Simulation summary

Calculations on R-stacked 2L-WS2 halfway along the sliding coordinate connecting the AbA BcB and AbA CaC states (at 0.5 GPa vertical pressure, sites listed from the bottom up, capitals for anions) with HSE06-D3(BJ) on r2SCAN+rVV10 geometries (remark: not checked against measurements; sensitive to the layer spacing, which this method didn't relax) yield a ΔE (ΔH under pressure) vs. AbA BcB stacking of 28.67 meV per unit cell.

With DFT (LDA), we obtain for Rh^h-stacked bilayer MoSe2 (AbA AbA) (at 4 GPa vertical pressure, sites listed from the bottom up, capitals for anions) (remark: not checked against measurements) a ΔE (ΔH under pressure) vs. AbA BcB stacking of 229.14 meV per unit cell and an interlayer spacing d (between the facing atomic planes) of 3.381 Å.

With r2SCAN+rVV10, we obtain for a parallel bilayer of H-MoTe2 in AbA AbA stacking (at 0.5 GPa vertical pressure, sites listed from the bottom up, capitals for anions) (remark: not checked against measurements) a ΔE (ΔH under pressure) vs. AbA BcB stacking of 106.09 meV per unit cell and an interlayer spacing d (between the facing atomic planes) of 4.160 Å.